Simulation summary

tetragonal Ge1 O8 Zr3 (I-42m), at 300 K | r2SCAN | median mean free path Λ of thermal energy carriers: 10 nm | κ-weighted median phonon speed: 3.6 km/s | thermal-conductivity-weighted median phonon lifetime: 2.7 ps
sarcopside-type Ni$_{3}$(PO$_{4}$)$_{2}$, at 300 K | r2SCAN+U | median mean free path Λ of thermal energy carriers: 49 nm | κ-weighted median phonon speed: 3.5 km/s | thermal-conductivity-weighted median phonon lifetime: 11 ps